Be4Si2O9H2 (space group Cmc21) | SCAN, Reuss's bound, as under hydrostatic pressure | bulk modulus B: 64 GPa [experiment: bulk modulus = 70 GPa (bertrandite, single crystal, isothermal, static compression)]
L12 AlZr3 | r²SCANh | bulk modulus B: 104 GPa
rocksalt TiC (space group Fm-3m) | HSEsol | bulk modulus B: 289 GPa [experiment: bulk modulus = 240 GPa]
rutile NiF2 (space group P42/mnm) | DFT-PBEsol | bulk modulus B: 125 GPa [experiment: bulk modulus = 120.71 GPa (rutile, 300 K, adiabatic, Hill average from single-crystal elastic constants, ultrasonic pulse)]